DFT results

| formula | space group | case | functional | remark | result |
|---|---|---|---|---|---|
| isolated W adatom on Ru(0001) whose top layer contains Si at a fraction of 1/4 | - | - | transition-state theory on r2SCAN+rVV10 with PBEsol's prefactor | not checked against measurements; the slab's magnetism may be an artefact; the added element's arrangement is assumed; the prefactor is assumed, and may be tenfold off | rate per path of exchange with a surface atom (25 °C) 4.9 s⁻¹; rate per path of exchange with a surface atom (100 °C) 1100 s⁻¹; rate per path of exchange with a surface atom (250 °C) 520000 s⁻¹; rate per path of exchange with a surface atom (400 °C) 1.6e+07 s⁻¹ |
| Si2N2O | Cmc2_1 | O vacancy, charge -1, spin 1/2, about C1 symmetry, nucleus: N with 3 Si at 1.72 to 1.79 Å, 1.79 Å from the atom with the most spin | DFT-HSE06 | - | isotropic ¹⁴N hyperfine coupling a 17.8 MHz; axial ¹⁴N hyperfine coupling b (A∥ = a + 2b) 0.65 MHz; quadrupole coupling eQVzz/h of ¹⁴N -2.26 MHz; field-gradient asymmetry η 0.24; net spin on the atom (in its Voronoi cell) 0.028 electrons; net s spin on the atom (in its PAW sphere) 0.005 electrons |
| clean Si0.75Ge0.25(001)-2×1 | - | band of the bend of SiH bonded to Ge and two Si (2 modes per cell) at the reacting site after the step GeH4(g) → GeH3* + H* (at the two atoms of one dimer (bare Si and bare Si)), cell area 2.4 nm² | DFT-PBEsol | the product may have lower forms | harmonic wavenumber (intensity-weighted mean) 579 cm-1 |
| an O vacancy near the interface of amorphous Al2O3 on amorphous InGaZn4O7 | - | 3.0 Å into the amorphous Al2O3 from interface 1, at a site bonded to 3 Al | DFT-HSE06 | one site in one model; one charge is only metastable; the defect moves or rebonds away from this site; includes a wider rearrangement of the stack; not converged with the cell's size; a lower structure may be missing; this method missed its lab check; includes rebonding | vertical level above valence band of amorphous InGaZn4O7 (charge +1 to +2) 0.76 eV; mass-weighted displacement ΔQ between the charge states (+2/+1) 16.0 amu^½ Å |